First-principles data

Task: estimate the rev-vdW-DF2 result for adsorbed SiCl on the Mo–Si-terminated t-MoSi2(110) surface (t = tetragonal).
Answer: shortest Si-Si bond length at the adsorbate/surface interface 2.26 Å, d_min(Si–Mo), adsorbate Si to surface Mo 2.83 Å and d(Si–Cl) in the adsorbate 2.08 Å

Q: What does r²SCAN give for the 96 O atoms in a-InGaZnO (In:Ga:Zn = 3:1:2) (non-defective cell, melt-quench realization 2) (remark: not checked against measurements; a learned potential made the glass)?
A: The initial-state contribution to the oxygen 1s binding-energy shift, averaged over the 12 sites bonded to 2 indium and 1 gallium atoms and referenced to the average of all oxygen sites is -0.10 eV, the mean initial-state ΔE_B(O 1s) of the 9 atoms bonded to 2 In, 1 Ga and 1 Zn (vs. mean of all O) is 0.24 eV, the initial-state contribution to the oxygen 1s binding-energy shift, averaged over the 8 sites bonded to 2 indium and 1 zinc atoms and referenced to the average of all oxygen sites is -0.24 eV, the initial-state contribution to the oxygen 1s binding-energy shift, averaged over the 13 sites bonded to 2 indium and 2 zinc atoms and referenced to the average of all oxygen sites is 0.03 eV, the average initial-state chemical shift in O 1s binding energy for the 4 sites that are 3-fold coordinated by indium, referenced to the mean over all oxygen sites is -0.41 eV and the initial-state contribution to the oxygen 1s binding-energy shift, averaged over the 4 sites bonded to 3 indium and 1 gallium atoms and referenced to the average of all oxygen sites is 0.08 eV.

Q: What does ωB97M-V//r2SCAN+rVV10 give for HfCl4 adsorbed on a full inhibitor layer of butanal (bound by butanal + H* → C4H9O*; 3.0 per nm²) on hydroxylated m-ZrO2(-111) surface (4.5 bridging OH/nm²) (1.33 nm² supercell) (remark: not checked against measurements)?
A: The adsorption energy of the intact molecule, negative when bound is -1.79 eV.

Q: What does r2SCAN+rVV10 give for a freestanding (011)-oriented Hf0.5Zr0.5O2 thin film 4 cation layers thick, cut from the ferroelectric orthorhombic Pca2_1 phase ([001] polar axis, Hf and Zr on alternating atomic planes, pristine surfaces) (remark: not checked against measurements; includes the effect of the field from its faces' net charge; it may have no barrier to the lower form; only metastable)?
A: The surface excess energy per unit area relative to the parent crystal, averaged over both sides is 2.024 J/m², the excess energy over the monoclinic bulk crystal (space group P21/c) is 1222.2 meV per cation and the ΔE above the lowest-energy configuration found for the same film is 305 meV per cation.

Task: estimate the r2SCAN on r2SCAN+rVV10 geometries result for a C atom (bonded to H and 2 C) of intact adsorbed acetylacetone (enol) on bare, unpassivated (0001) surface of the α polymorph of Al2O3 (adsorbed at an areal density of 0.73/nm²) (remark: at best metastable, as a reacted form is lower).
Answer: Bader atomic charge q(C) in the electronic ground state 0.19 e

Q: What does rev-vdW-DF2 on r2SCAN+rVV10 geometries give for one N2 molecule in SiO2 (amorphous, ordinary density, from bond switching) (diffusion bottleneck of a single cell, in an Si10O10 ring, centered 2.62 Å from the closest atom of the guest-free glass, closest contact d(N–O) = 2.61 Å) (remark: the same calculation in r2SCAN+rVV10 missed its lab check on average over such films; the glass is a bond-switching model)?
A: The E_TS − E_gas for permeation (TS: highest point of the easiest path through the glass, gas: free-gas reference state) is 0.36 eV and the energy barrier for diffusion along the easiest path through the glass (highest point minus lowest-energy site) is 0.64 eV.

Task: estimate the LAK + Boltzmann transport with a constant mean free path result for tetragonal Zr2Au (I4/mmm) (cell and coordinates from the r²SCAN meta-GGA) (remark: not checked against measurements; the lattice has imaginary phonons at 295 K in one or more functionals).
Answer: three-axis average of the transverse orbital MR at a field-mean free path product of 100 T nm 0.98 %, three-axis average of the transverse orbital MR at a field-mean free path product of 1000 T nm 32 %, longitudinal orbital MR ratio [ρ(B) − ρ(0)]/ρ(0) at Bℓ = 100 T nm, three-axis mean 0.67 % and longitudinal orbital MR ratio [ρ(B) − ρ(0)]/ρ(0) at Bℓ = 1000 T nm, three-axis mean 16 %

Task: estimate the ωB97M-V//ωB97X-D3(BJ) result for Cl atom elimination from Mg(CF3)Cl upon gas-phase electron capture to leave the Mg(CF3)⁻ anion (remark: not checked against measurements).
Answer: thermochemical threshold at 0 K 3.18 eV

Task: estimate the ωB97M-V//ωB97X-D3(BJ) result for the gas-phase dissociative ionization e⁻ + WO2(NEtMe)2 → WO2(NEtMe) + NEtMe⁺ (rearranged) + 2 e⁻ (remark: not checked against measurements).
Answer: thermochemical threshold at 0 K 8.98 eV

Q: What does r2SCAN+rVV10 give for one CO molecule in amorphous hydrogenated carbon (a-C:H) containing 36 at.% hydrogen (C96H54 model) (energetically preferred site in one glass model, centered 2.67 Å from the nearest atom of the unperturbed network, closest approach O–H at 2.52 Å, guest at rest) (remark: the glass is a bond-switching model; for the intact gas, which may also react with the glass)?
A: The highest harmonic vibrational wavenumber of the guest in the rigid glass is 2140 1/cm, the 2nd highest guest harmonic frequency in the frozen-host approximation is 170 1/cm, the 3rd highest harmonic eigenfrequency of the guest with the glass immobilised is 110 1/cm, the 4th highest guest harmonic frequency in the frozen-host approximation is 90 1/cm, the 5th highest guest harmonic frequency in the frozen-host approximation is 80 1/cm and the 6th highest guest harmonic frequency in the frozen-host approximation is 60 1/cm.

Task: estimate the ωB97M-V//ωB97X-D3(BJ) result for the exchange reaction SiH2I2(g) + Al(C2H5)3(g) → SiHI2CH2CH3(g) + AlH(C2H5)2(g) (remark: not checked against measurements).
Answer: enthalpy of the singlet transition state relative to the separated reactants at 298 K 53.1 kJ mol⁻¹

Q: What does r²SCAN give for diamond-cubic Ge (Fd-3m) with 3.12% of its atoms replaced by Bi (1.4×10²¹ cm⁻³) (periodic array of neutral dopants, at the undoped r2SCAN lattice, conduction band edge taken at L) (remark: the same calculation in HSE06 missed its lab check)?
A: The relative SOC correction to m_opt for the undoped host with rigid bands at the same electron concentration n is 0.0 %.